Calculated properties

F on Se's site in free-standing monolayer WSSe (Janus 2H) was studied in r2SCAN+rVV10 (remark: not checked against measurements), where its uncharged-defect formation energy (μ from F2 gas and solid Se) equals -0.78 eV.
Within RPBE, a single adatom of Ru at a step of type A (square microfacet) on Ru(0001), its edge row having Cu in every third site (remark: the added element's arrangement is assumed) is found to have an adatom energy at the step bottom relative to the terrace of -0.884 eV.
the reaction Ir(acac)(CO)2* → Ir(CH3C(O)CC(CH3)O)(CO)2* + H* on Ir(111) precovered with 6.2 CH3 per nm² (1.61 nm² cell, acac: acetylacetonate) was studied in harmonic transition-state theory on RPBE//rev-vdW-DF2 (remark: the barrier may be too high, as the path starts above the reactants' lowest state; may be too fast, as any rise to the separated fragments isn't counted; the reactant is unbound in this method, so this means little), where its decadic logarithm of the forward rate coefficient in s⁻¹ at 200 °C equals -18.8, its decadic logarithm of the forward rate coefficient in s⁻¹ at 300 °C equals -13.5 and its decadic logarithm of the forward rate coefficient in s⁻¹ at 400 °C equals -9.7.
An O atom (bonded to 3 In and 1 Zn at 2.05 to 2.48 Å) in amorphous In-Ga-Zn oxide (In:Ga:Zn = 5:1:3) (defect-free, quenched sample 4) was studied in r²SCAN (remark: such values missed their lab check; a learned potential made the glass), where its ¹⁷O NMR quadrupolar coupling parameter C_Q equals 2.36 MHz and its quadrupolar asymmetry parameter ηQ equals 0.52.
InAs (F-43m) with Si on 3.7% of the As sites (6.6×10²⁰ cm⁻³) (periodic array of neutral dopants, at the undoped r2SCAN+rVV10 lattice, no spin-orbit coupling) was studied in r²SCAN (remark: not checked against measurements), where its VBM position above EF equals 0.201 eV and its depth of the Fermi level below the CBM equals 0.319 eV.
Within r2SCAN+rVV10, the etch step F(g) → F (on its neighbour Si), with the surface's Si-Si parted (the first reaction of F• near the Ge-Si dimer bond of (*Ge)2(*SiF)GeF) on Si0.5Ge0.5(100)-(2×1) with one F per dimer atom (1.22 nm² supercell) (remark: its electronic state is in doubt; one random arrangement of the alloy; the etchant has already bound at the start; the saddle may be that of another motion) is found to have a ZPE(TS) − ZPE(IS), with IS the start of the reaction path of -0.02 eV and a ZPE(TS) − ZPE(separated reactants) of 0.03 eV.
the CH3CH* + O* → CH2CH* + OH* step on the (111) surface of Mo was studied in optB88-vdW//rev-vdW-DF2 (remark: the same calculation in rev-vdW-DF2 missed its lab check), where its reaction barrier referenced to the separately adsorbed reactants equals 1.02 eV.
an extra Se atom on the surface of free-standing pentagonal monolayer PdSe2 was studied in HSE, where its stable charge state at midgap Fermi level equals 0.00 e and its sole stable charge state equals 0.00 e.
the ligand-exchange pathway from SnCl4 + AlI3 to SnCl3I + AlClI2 in the gas phase was studied in ωB97M-V on a saddle from the learned potential OrbMol-v2 (remark: not checked against measurements; DFT didn't confirm this saddle), where its singlet transition-state energy without ZPE relative to the free reactants equals -35.6 kJ/mol.
Within HSE06 + Boltzmann transport with a constant mean free path, HfNi3 (R-3m) (r2SCAN structure) (remark: the same calculation in r2SCAN missed its lab check; the mean Hall coefficient's sign depends on the scattering that is assumed; so anisotropic that a polycrystal's value can lie far from the mean) is found to have an ordinary low-field Hall coefficient RH for B ∥ a at 295 K (negative for electrons) of -6.00 ×10⁻¹⁰ m³/C, a low-field ordinary Hall coeff. (295 K, B ∥ c, n-type negative) of 12.2 ×10⁻¹⁰ m³/C and an ordinary ⟨RH⟩ (295 K, B → 0, orientation average) of 0.047 ×10⁻¹⁰ m³/C.
The (Y(Al)–Vac(Al)) defect complex in wurtzite aluminum nitride (most stable configuration of each charge state) was studied in DD-r2SCAN (remark: not checked against measurements), where its lowest principal elastic dipole moment at charge -1 and EF = Ev (positive sign: defect expands the lattice) equals 2.9 eV, its intermediate principal value of the force dipole tensor (elastic dipole, positive for dilation of the crystal) in the -1 charge state, EF at the valence band top equals 29.6 eV and its highest elastic dipole principal value for the defect with charge -1, Fermi level at the top of the valence band (expansion positive) equals 32.9 eV.
Within PBEsol on r2SCAN+rVV10 geometries, a shorted capacitor of tetragonal (P4mm) PbTiO3 (001) between Cr(001) electrodes (17 cation planes thick, ending in PbO, bcc Cr strained to fit the film, abrupt single-domain model) (remark: not checked against measurements; carriers spilled into the film in r2SCAN+rVV10, so barriers and fields reflect a pinned band edge, not the interface) is found to have a through-thickness electric field in the film (positive along P, negative against it) of 0.5 MV/cm.